formula	system	theory	O-O distance in the transition state (breaking bond) [Å]	magnitude of the transition state's imaginary frequency (rigid slab) [cm-1]	net Bader charge on the adsorbate in the transition state [e]	zero-point correction to the forward barrier [eV]
formation of 2 O* from surface-bound O2 on the (111) facet of Rh with an adlayer of 1.3 acetylacetonate ligands per nm²	1.57 nm² cell, acac: acetylacetonate	rev-vdW-DF2	1.67	398	-0.93	-0.03